Calculated properties

monoclinic V₄Ba₃O₁₃ (C2/c), (100) surface by HSE06, as a correction to r2SCAN → ionization potential from the HSE06 hybrid functional 6.62 eV, electron affinity χ calculated with HSE06 2.05 eV
aluminum antimonide by a fit to the RPA's screening (on r2SCAN's bands) → screening parameter μ 1.12 Å⁻¹
orthorhombic cadmium orthovanadate (Pmc2₁), (101) surface by r²SCAN (remark: may be polar) → surface energy per unit area 0.82 J/m²
monoclinic ordered Ba₀.₁₂₅Sr₀.₈₇₅Ta₂O₆ (Cm), (20-1) surface by r²SCAN → surface energy per unit area 1.08 J/m²
tetragonal Ni₂LaSi₂ (I4/mmm), (112) surface, ISPIN = 1 by r²SCAN → surface energy per unit area 1.43 J/m²
cubic Ta₃ZrC₄ (Pm-3m), neutral C vacancy, under carbon-rich conditions by r²SCAN → energy of formation 0.56 eV
triclinic Ni₃Fe₄ (P-1), (02-1) surface by r2SCAN+rVV10 → surface energy per unit area 2.63 J/m²
ferroelectric LiNbO3 (R3c) by G0W0 with spin-orbit coupling → computed E_g 5.34 eV; vs experiment: optical gap 3.78 eV (single crystal, indirect, non-reduced crystal, optical absorption)